Simulation summary

compound  space group  system  method  remark  substitutional energy [eV]
barium lanthanum titanium oxide Ba₂LaTi₃O₉  P2/m, no. 10  point defect Mo_Ti (site 2 of 2), 1 in 6  r²SCAN+D3(BJ)  -  3.73
GeBi4Te7  P-3m1  Er substituting for Bi (site 2 of 2), 1 in 12  rVV10  doubtful  -2.67